Computed values

With GGA-PBEsol, we obtain for CuInCl4 (I-4) (remark: doubtful: two programs disagree under PBEsol) a Poisson's ratio νH in the Hill approximation of 0.202. Calculations on Fe3As (Pm-3m) with r²SCAN+rVV10 (remark: doubtful) yield a Poisson's ratio νH in the Hill approximation of 0.313. With GGA-PBEsol, we obtain for K2MnH6 (Fm-3m) a Poisson's ratio νH in the Hill approximation of 0.264, an isotropic aggregate VP of 3.965 km/s, an isotropic aggregate VS of 2.245 km/s and a Debye temperature from elastic constants of 303.8 K. With GGA-PBEsol, we obtain for Mg6Si2N (Fm-3m) a Poisson's ratio νH in the Hill approximation of 0.243, an isotropic aggregate VP of 7.114 km/s, an isotropic aggregate VS of 4.143 km/s and a Debye temperature from elastic constants of 534.7 K. Calculations on Sr3AlO (Pm-3m) with GGA-PBEsol yield a Poisson's ratio νH in the Hill approximation of 0.281, an isotropic aggregate VP of 4.374 km/s, an isotropic aggregate VS of 2.415 km/s and a Debye temperature from elastic constants of 267.6 K. Calculations on Cs2LiCdF6 (Fm-3m) with GGA-PBEsol yield a Poisson's ratio νH in the Hill approximation of 0.357, an isotropic aggregate VP of 3.307 km/s, an isotropic aggregate VS of 1.558 km/s and a Debye temperature from elastic constants of 206.6 K. With GGA-PBEsol, we obtain for TaMnCoGa (F-43m) a Poisson's ratio νH in the Hill approximation of 0.285, an isotropic aggregate VP of 5.727 km/s, an isotropic aggregate VS of 3.140 km/s and a Debye temperature from elastic constants of 447.3 K. With HSE, we obtain for ScZrCoZn (F-43m) a Poisson's ratio νH in the Hill approximation of 0.298.